## GaAlAs2 (P-4m2) with O on 6.25% of the As sites (1.4×10²¹ cm⁻³), ordered alloy, periodic array of neutral dopants, at the undoped r2SCAN lattice, site symmetry mm2, no spin-orbit coupling
LAK on r2SCAN geometries results
remark: not checked against measurements; another form is close in energy, and other methods may prefer it
calculated Ē_IB,maj − E_VBM of the lowest in-gap impurity band: 0.92 eV
calculated bottom of the lowest majority-spin impurity band in the gap, above the valence band edge: 0.56 eV
calculated top of the lowest majority-spin impurity-derived gap band above E_v: 1.02 eV
filling fraction of the lowest in-gap impurity band in the majority spin channel: 100 %
share on O of the lowest majority-spin impurity band in the gap: 9 %
weight on atoms neighboring O of the lowest majority-spin impurity band in the band gap: 43 %